First-principles data

Compound & Symmetry & Theory & Total magnetic moment per atom [μB/atom] \\
\hline
CrAg & P4/mmm & DFT (r2SCAN) & 0.00 \\
tetragonal Mg$_{2}$Zr & I4/mmm & DFT (r2SCAN) & 0.00 \\